crystal, space group, functional, remark, E_f [eV atom⁻¹]
CaAg2SnSe4, I-42m, HSE, -, -0.76
rhombohedral Pt3PdSe8, R-3m, r2SCAN+D3(BJ), -, -0.40
Al6N3As2Sb, Cm, SOGGA, doubtful: it includes the strain energy of another functional's geometry, -0.50
tetragonal Co4PtAl5, P4/mmm, DFT-LDA, doubtful: it includes the strain energy of another functional's geometry, -0.72